Calculated properties

1. bare MgO (100) substrate, C atom (bonded to 3 H and Ga; one of 3 alike) of intact adsorbed GaMe3, coverage 0.71 per nm²: r2SCAN on r2SCAN+rVV10 geometries initial-state Bader charge of C (no core hole) -0.39 e, QTAIM charge of C in the presence of the core hole, including the hole's charge -1.24 e, Bader electrons gained by the adsorbate upon core-hole creation (overestimates the charge transfer) 0.13, spread of the C 1s initial-state shifts across like atoms (highest minus lowest) 0.07 eV
2. alpha-Al₂O₃, Irᵢ center, net spin 0 μB at charge +3 and 1 μB at charge +2, in a metastable form at charge +3: DFT (r2SCAN) (remark: the same atoms are lower as another defect; such values missed their lab check) Franck–Condon shift d_FC in charge state +3, from the geometry of charge state +2 1.87 eV, electron–phonon coupling strength (Huang–Rhys factor) in charge state +3, from the geometry of charge state +2 26, accepting-mode phonon energy ħΩ for charge state +3, along the +3/+2 configuration coordinate 66 meV, Franck–Condon shift d_FC in charge state +2, from the geometry of charge state +3 1.87 eV, electron–phonon coupling strength (Huang–Rhys factor) in charge state +2, from the geometry of charge state +3 28, accepting-mode phonon energy ħΩ for charge state +2, along the +3/+2 configuration coordinate 60 meV
3. La-doped wurtzite AlN with La on 16.7% of cation sites, (0001) film at 0% biaxial strain, one quasi-random Al40La8N48 cell, uniform polarization reversal through the layered hexagonal structure: DFT (LDA) (remark: the same calculation in r2SCAN+rVV10 missed its lab check; real films switch at far lower fields) intrinsic E_c from the steepest slope of the path (forward) 40.8 MV/cm, intrinsic E_c from the steepest slope of the path (backward) 39.2 MV/cm
4. NHNH adsorbed on Rh(111) precovered with 11.9 F per nm², 1.01 nm² cell: rev-vdW-DF2 net Bader charge of the adsorbate 0.54 e, ΔΦ_ads -0.59 eV, highest unscaled harmonic adsorbate frequency ω_max 2540 cm⁻¹
5. diamond cubic Si, Tc_Si center, charge 0, spin 1/2, about D2d symmetry, nucleus: Si with 4 Si at 2.35 to 2.36 Å, 3.87 Å from the atom with the most spin, mean of 8 alike: hybrid DFT (HSE06) net spin within the atom's Voronoi cell 0.002 electrons, N_p↑ − N_p↓ in the atom's PAW sphere 0.002 electrons
6. Pt2Si in I4/mmm, (301) surface, outer planes as cut: Pt/Si/Pt/Pt at depths of 0.0/0.3/0.6/1.3 Å, axes: 4.0 × 4.0 × 6.0 Å: optB88-vdW//rev-vdW-DF2 (remark: not checked against measurements) surface formation energy 1.60 J m-2
7. aqueous conversion of [Bi(C3H4N2)(OH)(H2O)5]²⁺ (distorted pentagonal bipyramidal, singlet, ligand bound by 1 ring N, protonated at ring N) to [Bi(C3H4N2)(OH)(H2O)3]²⁺ (square pyramidal, singlet, ligand bound by 1 ring N, protonated at ring N), balanced by liquid water; ligand, in any protonation state: imidazole: PBE0-D3(BJ)/SMD//B3LYP-D4 with no outer waters (remark: not checked against measurements) ΔG° at 25 °C -14.5 kJ mol⁻¹
8. gaseous BH2(OtBu), name: (tert-butoxy)borane: ωB97M-V//ωB97X-D3(BJ) oxygen 2p content of the orbital vacated by vertical electron removal 36 %, hydrogen 1s content of the orbital vacated by vertical electron removal 28 %, carbon 2p content of the orbital vacated by vertical electron removal 23 %, boron 2p content of the orbital vacated by vertical electron removal 7 %, √⟨r²⟩ of the orbital emptied upon vertical ionization 1.9 Å
9. cristobalite-like GeSe₂ in I4̄2d, Oᵢ center, in the growth that favours it most, with chemical potentials relative to the elements of -2.4 eV for O: r2SCAN+rVV10 with HSE06 band edges (remark: a lower state may be missing; the guest may have taken a host atom's site; not checked against measurements) formation energy in the 0 charge state with the Fermi level at the valence band maximum 1.60 eV, defect formation energy E^f for a mid-gap Fermi level 1.60 eV
10. a free-standing (100) film of 8 cation layers cut from tetragonal (P42/nmc) ZrO2, indexed on a 3.6 × 3.6 × 5.2 Å cell, 1×2 cell, bare: r2SCAN+rVV10 (remark: not checked against measurements; it may have no barrier to the lower form; only metastable) average bond length in cation layer 7 from the surface with the higher vacuum level 2.149 Å, average bond length in cation layer 8 from the surface with the higher vacuum level 2.124 Å
11. amorphous In-Ga-Zn oxide (In:Ga:Zn = 5:1:3), O atom (bonded to 2 In, 1 Ga and 1 Zn at 1.95 to 2.32 Å), defect-free, quenched sample 1: HSE06 on r2SCAN geometries (remark: such values missed their lab check; a learned potential made the glass) ¹⁷O quadrupolar coupling constant C_Q 1.36 MHz
12. clean (111) surface of copper, reaction HfCp(NMe2)3 → C11H22HfN3* + H* (by C-H scission; HfCp(NMe2)3 = (cyclopentadienyl)tris(dimethylamido)hafnium) at a full inhibitor layer of trichloro(propyl)silane (bound by Si(nPr)Cl3 → SiC3H7Cl2* + Cl*; 2.0 per nm²), less one molecule per cell,, 1.48 nm² cell, gas at 10 Pa: transition-state theory on optB88-vdW//r2SCAN+rVV10 (remark: not checked against measurements; an unconfirmed saddle; the inhibitors move aside, over an unknown barrier; with estimated vibrations) Arrhenius activation energy E_a with the adsorbed state as initial state, T = 250 °C 0.53 eV, lg(k/s⁻¹) for the reaction starting from the adsorbed state, 250 °C 7.7, log10(k_−1/s⁻¹) for the reverse step at 250 °C 11.6, log10 γ (γ = reaction probability per collision) at 250 °C 0.0
13. Ti2AlN in P63/mmc: RPBE + Boltzmann transport (remark: the same calculation in r2SCAN missed its lab check) electron mean free path λ along a at 295 K, from the ρλ product and the phonon-limited resistivity 7.93 nm, EMFP at 295 K, ∥ c (ρλ product / phonon-limited resistivity) 5.74 nm, current-weighted electron mean free path along the a axis at 295 K 8.53 nm, c-axis electron mean free path at 295 K (current-weighted average) 6.52 nm
14. C vacancy near the SiO₂/4H-SiC(0001) and (000-1) interfaces, 5.8 Å into the 4H-SiC from interface 2, the C face, (000-1), of 4H-SiC against SiO2, at a site bonded to 4 Si: hybrid DFT (HSE06) (remark: one site in one model) total spin magnetisation in charge state -1 1 Bohr magnetons, closest Si–Si distance across the vacancy at charge -1 2.53 Å, largest local magnetic moment by Hirshfeld analysis, on Si, charge state -1 0.23 Bohr magnetons
15. hydrogenated amorphous silicon carbide (SiC:H) with 42% H (modelled as Si40C44H60), reaction Si-CH3 + H2 → Si-H + CH4 of one molecule with one Si-CH3 bond, at one 1.86 Å bond picked as typical, with the attacked Si bonded to 4 C, and the leaving C to 3 H and 1 Si at angles of 107°, 113° and 114° to the bond: PBE0-D3(BJ) on r2SCAN+rVV10 geometries (remark: not checked against measurements; the glass is a bond-switching model) initial-state energy (molecule next to the bond) referenced to the free gas and the bare glass -0.08 eV
16. the gas-phase reaction ZnH2 + H2O → ZnH(OH) + H2: transition-state theory on ωB97M-V//PBE0-D3(BJ) (remark: not checked against measurements; the barrier from the reactants' complex may be much higher) lg(k′/s⁻¹) at 200 °C and 100 Pa coreactant partial pressure, pseudo-first-order -3.8, lg(k′/s⁻¹) at 300 °C and 100 Pa coreactant partial pressure, pseudo-first-order -2.3, lg(k′/s⁻¹) at 400 °C and 100 Pa coreactant partial pressure, pseudo-first-order -1.3
17. amorphous SiO₂ slab bearing 4.1 OH per square nanometer of surface, band of the Si-O stretch of OH bonded to Si (mixed with the motion of the slab's own bonds; 3 modes per cell) at the reacting site before the step O-H* + Si(nPr)(OMe)3 → O-Si(nPr)(OMe)2* + MeOH, 1.5 nm² cell: r2SCAN+rVV10 (remark: one small patch, and a learned potential made the glass) mean length of the bonds involved in the stretch 1.627 Å, bond-projected interatomic force constant in Cartesian coordinates 26.8 eV/Å²
18. gas-phase reaction AlMe2(CH2tBu) → AlMe2 + CH2tBu: a collision-limit estimate on r2SCAN-D4//PBE0-D3(BJ) (remark: not checked against measurements) upper bound on log10(k∞/s⁻¹) at 200 °C -13.6, upper bound on log10(k∞/s⁻¹) at 300 °C -7.8, upper bound on log10(k∞/s⁻¹) at 400 °C -3.7
19. gas-phase dissociative ionization e⁻ + InH(OEt) → InH + OEt⁺ (rearranged) + 2 e⁻: r2SCAN-D4//ωB97X-D3(BJ) (remark: not checked against measurements) E_th (thermochemical, 0 K) 8.31 eV
20. organosilicate glass (SiCOH) with two methyl groups to three Si (modelled as Si27C18O45H54), reaction Si-CH3 + HBr → Si-Br + CH4 of one molecule with one Si-CH3 bond, at one 1.85 Å bond picked as typical, with the attacked Si bonded to 3 O and 1 C, and the leaving C to 3 H and 1 Si at angles of 108°, 112° and 113° to the bond: r2SCAN+rVV10 (remark: the glass is a bond-switching model; a higher saddle may lie on the way) ΔE_ZPE at the TS (vs. free gas + empty glass) 0.10 eV
21. isolated neutral Ne–Ni atom pair, lowest electronic state found, head-on collision, by centre-of-mass energy: scalar-relativistic MP2 (remark: not checked against measurements) apsis of the collision at 3000 eV 0.2655 Å
22. the gas-phase dissociative electron attachment e⁻ + Co(CO)2(NO)(NCMe) → Co(CO)(NO)(NCMe)⁻ + CO, NCMe: acetonitrile: PBE0-D3(BJ)//ωB97X-D3(BJ) (remark: not checked against measurements) E_th (thermochemical, 0 K) 0.76 eV
23. wurtzite GaN in P6₃mc, Nᵢ–S_N, charge 0, atom: Ga with 3 N at 1.91 to 1.92 Å and 1 S at 2.16 Å, 2.2 Å from the defect: PBEsol ΔSCF on r2SCAN geometries (remark: such values missed their lab check, which had only other elements) Ga 2p core-level binding energy shift from the defect-free crystal 0.14 eV
24. θ-TaN(0001), with a full layer of NH in the places of the next N, surface N atom (bonded to H and 3 Ta, and to Hf of the adsorbate; 0.1 Å above the adsorbate-free surface's top heavy atom; one of 2 alike) beside the adsorbed product of the step N-H* + HfCl4 → N-HfCl3* + HCl, coverage 1.12 per nm²: PBEsol ΔSCF on r2SCAN+rVV10 geometries (remark: its lab check passed, but had no case like this; an idealized termination; the slab is probably too thin, so it may be 0.4 eV off; the product may have lower forms) N 1s core-electron binding energy (CEBE) from E_F on a scale anchored to one measured line 397.26 eV, N 1s core-level shift with respect to the substrate line -0.97 eV